First-principles data

Compound; Symmetry; System; Method; Remark; Result
Si3N4 on the polar planes of Al0.25Ga0.75N; -; "N atom (bonded to 1 Si at 1.87 Å, 1 Al at 1.90 Å and 2 Ga at 1.96 to 1.98 Å; 0.0 Å from the defect's centre; 0.7 Å into the Al0.25Ga0.75N from the interface at the N face (000-1) of Al0.25Ga0.75N) at an N dangling bond (backed by two Ga and one Al) (charge -1; 0.7 Å into the Al0.25Ga0.75N from the interface at the N face (000-1) of Al0.25Ga0.75N) in a stack"; HSE06 ΔSCF; "atoms' shifts narrowly missed their lab check; one small model of the interface; the defect has rebonded away from its first site"; N 1s binding energy shift referenced to the average in the interior of defect-free Al0.25Ga0.75N -0.02 eV
Bi diffusion in bulk fcc Ir; -; -; RPBE; the same calculation in r2SCAN missed its lab check; "excess energy of Bi on a substitutional site over the most favorable Bi configuration there 0.00 eV; relative energy of the substitutional Bi–vacancy pair on Ir sites, referenced to the most stable Bi state there 0.71 eV"
reaction Ru(cymene)* + O* → Ru(cyclo[C(C(CH3)2)CHCHC(CH3)CHCH])* + OH* on Ru(0001); -; cymene: p-cymene; harmonic transition-state theory on RPBE//rev-vdW-DF2; "an adsorbate's ring lies on the surface, and has nearly left its metal; the barrier may be too low, as DFT didn't follow the whole path"; log10(k_rev/s⁻¹) at 300 °C, per site at unit coverages 12.9
a single Pd adatom on bare α-Al2O3(0001); -; -; rev-vdW-DF2; the same calculation in r2SCAN+rVV10 missed its lab check on metal adatoms; adsorption energy relative to the free atom (negative = bound) -1.611 eV
hydrolysis of the Sc–O bond in the Sc2O3 cluster model Sc(OH)2(H2O)-OSc(OH)2(H2O) by H2O in aqueous solution; -; hydrolytic cleavage in neat water with 3 additional explicit waters; B3LYP-D4/C-PCM; "this method missed its lab check; the metal has fewer neighbors than in many solids, so may react far more easily than its film; the metal may hold too few waters; ωB97M-V's barriers on metals are below measured ones; forms with a further bridge, which can be much lower, were left out"; G(top) − G(bottom) at 25 °C for the two points that set the ωB97M-V barrier 30.8 kJ/mol
alpha-gallium nitride; -; boron-manganese pair (B_Ga–Mn_Ga), charge +2, Cs symmetry, local vibrational mode: the 2nd highest of 8 found about its light atoms; r2SCAN; -; "kinetic energy distribution (KED) fraction for the B atom in the defect 0.67; fraction of the mode's kinetic energy on an N atom 1.53 Å from the defect's B (largest fraction among 3 such atoms) 0.12; proportion of the vibrational mode's kinetic energy carried by an N neighbour 1.53 Å away from the B of the defect (2nd greatest share of 3 such neighbours) 0.09; kinetic energy distribution (KED) fraction for the 3rd most contributing of 3 N atoms located 1.53 Å from the defect B 0.06; tilt of the defect B atom's oscillation direction away from the c-axis 20 deg"
the reaction CoI* → Co* + I* on Co/Si-terminated CoSi2(110); -; -; harmonic transition-state theory on optB88-vdW//rev-vdW-DF2; the same calculation in rev-vdW-DF2 missed its lab check on barriers; "log10 k_fwd (s⁻¹) at 200 °C 9.8; log10 k_fwd (s⁻¹) at 300 °C 10.2; log10 k_fwd (s⁻¹) at 400 °C 10.5; log10(k_rev/s⁻¹) at 300 °C, per site at unit coverages 8.5"
α-cristobalite SiO2(101) surface with 4.9 single silanol groups per nm²; -; "gain peak (mostly the C-C stretch of CH bonded to two C and Hf; the lower in wavenumber of 2 such) in the infrared difference spectrum (after less before, reacting groups only, field normal to the surface, 20 cm-1 line width) of the step O-H* + HfCp2Cl2 → O-Hf(C5H5)2Cl* + HCl, A_cell = 1.6 nm²"; r2SCAN+rVV10; "such values missed their lab check in r2SCAN+rVV10; the product may have lower forms"; harmonic frequency 1155 cm-1
Si on C's site near the interface of SiO2 on the polar faces of 4H-SiC (model 3); -; 0.7 Å into the 4H-SiC from interface 1, the Si face, (0001), of 4H-SiC against SiO2, at a site bonded to 4 Si; HSE06; "one site in one model; a metastable level; this method missed its lab check"; "optical charge-transition level from charge +1 to 0, relative to the 4H-SiC VBM 0.46 eV; E_relax after vertical transition (+1 → 0) 0.46 eV; 1D configuration coordinate offset ΔQ, charge states +1/0 1.2 amu^½ Å"
first transition state in the aqueous cleavage of the Ti-N bond of Ti(NH2)3-NHTi(NH2)3 (a cluster model of a nitrogen-rich nitride of Ti) by HO2⁻ (keeping its O-O bond); -; "3 further explicit waters, etchant at 1 mol/L, a path on which the metal first binds the new group; at this point: Ti-O forms and H transfer"; ωB97M-V/SMD//B3LYP-D4; -; "Wiberg bond index of the Ti–N bond to the leaving group 0.48; intrinsic atomic orbital (IAO) charge on the Ti center 1.30 e; IAO atomic charge on the departing N atom -0.95 e"
aqueous-phase deprotonation step [Zn(C2H6O7P2)(H2O)4] → [Zn(C2H5O7P2)(H2O)4]⁻ + H⁺; -; ligand, in any protonation state: 1-hydroxyethane-1,1-diphosphonate; PBE0-D3(BJ)/SMD//B3LYP-D4 with 12 explicit outer waters; "the same calculation in ωB97M-V/SMD missed its lab check; the method's mean absolute error on like measurements is 2.2 log units"; acid dissociation constant (pKa) at 25 °C 0.7
non-crystalline GeSe2; -; reaction Se-Se + HBr → Se-Br + H-Se of one molecule with one Se-Se bond, at one 2.34 Å bond picked for a low transition state and for a low product, with the attacked Se bonded to 1 Se and 1 Ge, and the leaving Se to 1 Se and 1 Ge at an angle of 101° to the bond, with the molecule beside it, before it reacts; r2SCAN+rVV10; a learned potential made the glass; "Se···Se separation between the attacked centre and the departing atom 2.35 Å; distance between the attacked Se and the Br of the molecule 3.65 Å; distance between the attacking molecule's bromine and the transferring hydrogen 1.48 Å; distance between the leaving Se and the transferred H 5.19 Å"
molybdenum (Mo); Im-3m, no. 229; pair of substitutional Cu and Cl atoms on the Mo sublattice, 108-atom host supercell; RPBE on rescaled r2SCAN geometries; the same calculation in r2SCAN missed its lab check on indium's pairs in Cu and Ag; Eb of the most stable configuration found (Eb > 0 for attraction) 0.365 eV
cubic indium phosphide; F-43m, no. 216; substitutional nickel on the indium site (Ni_In), spin magnetic moments of 3 and 2 μB in charge states 0 and -1, respectively; HISS; "a lower electronic state was found; such values missed their lab check"; "Franck–Condon energy EFC in final charge state 0, from the ground-state geometry of initial charge state -1 0.13 eV; Huang–Rhys factor for lattice relaxation after the charge-state change -1 → 0, evaluated in charge state 0 8.1; effective phonon frequency ħΩ for charge state 0 in the 0/-1 configuration coordinate diagram 14 meV; Franck–Condon energy EFC in final charge state -1, from the ground-state geometry of initial charge state 0 0.10 eV; Huang–Rhys factor for lattice relaxation after the charge-state change 0 → -1, evaluated in charge state -1 5.7; effective phonon frequency ħΩ for charge state -1 in the 0/-1 configuration coordinate diagram 15 meV"
Cd-doped SiGe (F-43m, 6.25% of Si sites substituted, 1.5×10²¹ cm⁻³); -; neutral dopants arranged periodically in an ordered alloy, fixed undoped r2SCAN cell, without spin-orbit interaction; r2SCAN; not checked against measurements; hole Fermi energy (Ev − EF) with the acceptors replaced by host atoms and their holes compensated by jellium 0.668 eV
IGZO (InGaZnO4); P2/m, no. 10; tungsten-zinc pair (W_In–Zn_Ga), Ga and Zn ordered in rows, charge +1, spin 1/2, on the In site with 6 O at a mean 2.19 Å, about C1 symmetry, nucleus: Zn with 4 O at 1.96 to 2.04 Å, 3.61 Å from the atom with the most spin; HSE06; -; "⁶⁷Zn quadrupolar coupling constant CQ 8.85 MHz; η_EFG 0.31; integrated spin magnetization in the atom's Voronoi volume 0.002 electrons; Ns↑ − Ns↓ in the atom's PAW sphere 0.001 electrons; l = 1 component of the spin population in the atom's PAW sphere 0.001 electrons"
a-In–Ga–Zn–O with cation ratio In:Ga:Zn = 1:1:4; -; O atom (neighbours Zn at 1.91 Å (which has 4 O), Zn at 2.00 Å (4 O), Zn at 2.11 Å (4 O), In at 2.16 Å (6 O)), undefected host, quenched structure no. 5, broadening width 1 eV, energies corrected to reproduce the experimental peak in ZnO; r2SCAN with a full core hole; "such values missed their lab check; a learned potential made the glass"; "onset energy of the oxygen K-edge NEXAFS spectrum at the 0.25 Mb level 532.19 eV; center of gravity of the O K-edge absorption from 528 to 548 eV 538.50 eV; O K-edge absorption peak energy (single peak) 534.4 eV"
tantalum carbide (TaC); Fm-3m, no. 225; self-supporting film (orientation (100), thickness 0.22 nm), 1-atom-thick layer; RPBE on rescaled r2SCAN geometries; not checked against measurements; "excess energy with respect to bulk at 0 K 1.385 eV per atom; surface excess energy based on nominal area at 0 K 2.19 J/m^2"
barium-doped HfO2 in the polar Pca2_1 phase, Ba on 6.25% of cation sites with compensating V_O on 3.12% of O sites; -; (111) film, +2% biaxial strain, Hf30Ba2O62 SQS cell, homogeneous polarization switching via Pbcm with O crossing the cation planes; LDA; "the same calculation in r2SCAN+rVV10 missed its lab check; real films switch at far lower fields"; "Ec (intrinsic, max. path slope, forward) 17.0 MV/cm; intrinsic coercive field from max. dE/dP along the path, backward switching 17.4 MV/cm"
θ-TaN(0001), with a full layer of NH in the places of the next N; -; "surface N atom (bonded to H and 3 Ta, and to Hf of the adsorbate; 0.1 Å above the adsorbate-free surface's top heavy atom; one of 2 alike) beside the adsorbed product of the step N-H* + Hf(NMe2)4 → N-Hf(NMe2)3* + HNMe2, surface coverage 1.12 nm⁻²"; r2SCAN+rVV10; "an idealized termination; the program warned about the relaxation's electronic state; the product may have lower forms"; "nitrogen–hydrogen bond length 1.02 Å; shortest N–Ta bond length 2.12 Å; d_max(N–Ta) 2.17 Å; d(N–Hf_ads) 2.46 Å"
monoclinic zirconia; P21/c, no. 14; substitutional gold on the zirconium site (Au_Zr), spin magnetic moments of 1 and 0 μB in charge states -4 and -5, respectively; DD-r2SCAN; "it has rearranged away from the named sites; one charge is never the lowest (negative U); an unsure charge correction; the host also self-traps holes; such values missed their lab check"; free-to-bound emission linewidth at 0 K (hole capture in charge state -5) 0.45 eV
Si vacancy near the Si3N4/Si(001) interface; -; 9.3 Å on the Si side of interface 1, site bonded to 4 Si atoms; r2SCAN; "one site in one model; a nearby site is lower; a lower state of another sort isn't counted; the same calculation in HSE06 missed its lab check"; +1/0 CTL with respect to the VBM of Si 0.09 eV
zincblende gallium phosphide; F-43m, no. 216; silicon-vacancy pair (Si_Ga–V_P), net charge 0 e; r2SCAN; "such values missed their lab check, which had only other elements; one k-point can split like atoms by about 0.3 eV"; "Ga 2p ΔBE (initial state, defective minus perfect crystal, 2-atom average at 2.6 Å from the defect center) 0.38 eV; initial-state P 2p core-level binding energy shift relative to the pristine crystal for an atom 2.9 Å from the defect center 0.13 eV; P 2p ΔBE (initial state, defective minus perfect crystal, 2-atom average at 3.0 Å from the defect center) 0.10 eV; initial-state Ga 2p core-level binding energy shift relative to the pristine crystal for an atom 3.2 Å from the defect center 0.82 eV; P 2p ΔBE (initial state, defective minus perfect crystal, 2-atom average at 3.7 Å from the defect center) 0.07 eV; average initial-state Ga 2p core-level shift (CLS, binding-energy scale) from pristine bulk for 3 atoms in the shell 4.0 Å from the defect center, lower in value of the shell's 2 environments 0.02 eV"
amorphous In-Zn oxide (In:Zn = 5:1); -; Zn atom (bonded to 5 O at 1.97 to 2.24 Å), defect-free, quenched sample 7; r2SCAN with semicore states; "such values missed their lab check; a learned potential made the glass"; ⁶⁷Zn quadrupole coupling C_Q (eQV_zz/h) -17.7 MHz
a-GaZnO (Ga:Zn = 1:2); -; "O atom (bonded to 1 Ga and 3 Zn; 3.28 Å from the defect) at an O vacancy (charge +2; the missing O was bonded to 4 Zn; nearest metals Zn at 2.2 Å, Zn at 2.6 Å, Zn at 2.8 Å, Ga at 3.1 Å and Zn at 3.3 Å)"; HSE06 on r2SCAN geometries; "such values missed their lab check; a learned potential made the glass; includes a lasting rearrangement of the glass; the sign means little, as η is near 1"; ¹⁷O quadrupole coupling C_Q (eQV_zz/h) -2.56 MHz
the reaction CH3CCH* → CH2CCH* + H* on Hf/N-terminated HfN(100); -; -; optB88-vdW//rev-vdW-DF2; not checked against measurements; energy of reaction with all species adsorbed separately -0.31 eV
hydroxylated (111) surface of MgO with a bridging OH coverage of 13.1 nm⁻²; -; "C atom (in C5H5MgO3; bonded to H, 2 C and Mg) of the adsorbed product of the step O-Mg(C5H5)* + O3 → O-Mg(C5H5O3)* (earlier: MgCp2 binds at O-H and loses Cp as CpH), surface coverage 1.09 nm⁻²"; r2SCAN ΔSCF on r2SCAN+rVV10 geometries; "not checked against measurements; the product may have lower forms"; "C 1s BE shift from Cp2Mg vapor (reference atom: C bonded to H, 2 C and Mg) -3.37 eV; ΔEIS(C 1s) vs. C bonded to H, 2 C and Mg in gaseous MgCp2 -2.52 eV; final-state relaxation contribution to the C 1s core-level binding-energy shift vs. gaseous MgCp2 (C bonded to H, 2 C and Mg) -0.85 eV"
A-type lanthanum oxide; -; substitutional chromium on the lanthanum site (Cr_La), spin magnetic moments of 1 and 2 μB in charge states +2 and +1, respectively; DD-r2SCAN; -; "(2+/+) level relative to the valence band maximum 1.52 eV; (2+/+) level's depth below the conduction band minimum 4.52 eV"
HfO2/GaAs(110) interface with a nearby arsenic vacancy; -; at 0.9 Å into GaAs off interface 1, the GaAs (110) upper face bordering HfO2, with bonds to 3 Ga and 1 Hf; TASK; "one site in one model; includes a wider rearrangement of the stack; not converged with the cell's size; the same calculation in HSE06 missed its lab check"; "spacing of the (q/q−1) and (q+1/q) charge transition levels, U_eff = ε(q/q−1) − ε(q+1/q), at q = +2 -0.93 eV; spacing of the (q/q−1) and (q+1/q) charge transition levels, U_eff = ε(q/q−1) − ε(q+1/q), at q = +1 1.57 eV; spacing of the (q/q−1) and (q+1/q) charge transition levels, U_eff = ε(q/q−1) − ε(q+1/q), at q = 0 -0.09 eV"
amorphous InGaZnO4 capped with amorphous Al2O3; -; "In atom (bonded to 4 O at 2.07 to 2.25 Å; 2.3 Å from the defect's centre; 5.9 Å into the amorphous InGaZnO4 from the other interface) at an O vacancy (charge +2; 6.4 Å into the amorphous InGaZnO4 from the interface) in a stack"; HSE06 ΔSCF; "atoms' shifts narrowly missed their lab check; one small model of the interface; includes a wider rearrangement of the stack; atoms move off their sites; the defect has rebonded away from its first site"; In 3d XPS peak shift toward higher binding energy from the average position inside the amorphous InGaZnO4 before the defect is introduced 0.92 eV
TiSi; Pnma; Ge migration by the vacancy mechanism, on Si's site, paired with a vacancy of Si, axes b < c < a; RPBE on r2SCAN geometries; the same calculation in r2SCAN missed its lab check; Ea for diffusion at constant cv 2.68 eV
bixbyite indium oxide; Ia-3, no. 206; titanium-vacancy pair (Ti_In–V_In), first In site 6-coordinate by O, mean 2.18 Å, second In site 6-coordinate by O, mean 2.19 Å, spin-only moments 1 μB (charge +1) and 0 μB (charge 0); HISS + one-dimensional multiphonon theory with HSE06 coupling; "one charge is never the lowest (negative U); other routes probably dominate; such values missed their lab check badly, and real capture can be far faster"; electron trapping cross-section at 300 K, direct multiphonon mechanism, trap charge +1 before capture 3.9e-17 cm²